DFT results

With harmonic transition-state theory on rev-vdW-DF2, we obtain for the H2* + F* → HF* + H* step on the Al/Rh-terminated (110) facet of RhAl (remark: this method missed its lab check on barriers) a log10(kf/s⁻¹) at 200 °C, per site at unit coverages of 5.5, a log10(kf/s⁻¹) at 300 °C, per site at unit coverages of 6.8, a log10(kf/s⁻¹) at 400 °C, per site at unit coverages of 7.7 and a base-10 logarithm of the per-site reverse rate constant in s⁻¹ at 300 °C and unit coverages of 11.8. With r²SCAN+rVV10, we obtain for a free-standing (010) film of 6 cation layers cut from polar orthorhombic (Pca21) Hf0.5Zr0.5O2 (polar axis c, Hf and Zr in alternate planes, with 2 HCl taken up on each face per 27 Å² cell) (remark: not checked against measurements) a mean Bader charge of the cations in cation layer 1, counted inward from the surface and averaged over the two faces of 2.62 e, a mean Bader charge of the cations in cation layer 2, counted inward from the surface and averaged over the two faces of 2.67 e and a mean Bader charge of the cations in cation layer 3, counted inward from the surface and averaged over the two faces of 2.67 e. With PBE0-D3(BJ) on r²SCAN+rVV10 geometries, we obtain for one Ar atom in a-SiOCN (11 at.% H, Si40O40N18C10H14 supercell) (bottleneck in one cell, ring of 9 Si + 2 C + 4 N + 3 O, center 1.92 Å from the closest atom of the pristine glass, closest contact d(Ar–H) = 2.41 Å) (remark: not checked against measurements; the glass is a bond-switching model) an energy barrier for permeation from the gas phase to the highest saddle point on the most favourable path through the glass of 1.16 eV and a diffusion barrier (highest point on the lowest-barrier path through the glass, relative to the lowest-energy site) of 1.43 eV. With transition-state theory on r²SCAN+rVV10, we obtain for the reaction O-H* + MoO2Cl2 → O-MoO2Cl* + HCl at a full inhibitor layer of butylphosphonic acid (bound by BuPO3H2 + OH* → PC4H10O3* + H2O; 5.4 per nm²) on amorphous Al2O3 with 7.2 OH/nm² (10 Pa gas pressure, 1.11 nm² cell) (remark: not checked against measurements; from a constrained structure, not a true saddle; one patch of a glass that a learned potential made; the reference layer relaxed to a lower form; the slab has a lower form; with estimated vibrations) a log10 of the attempt frequency for reaction from the adsorbed state in s⁻¹ at 400 °C of 12.4 and a log10 of the forward rate constant from the adsorbed state (s⁻¹) at 400 °C of -28.9.